Simulation summary

- Zr-Fe-Co compound ZrFeCo (No. 74), (011) facet: r2SCAN meta-GGA surface formation energy 2.4 J/m^2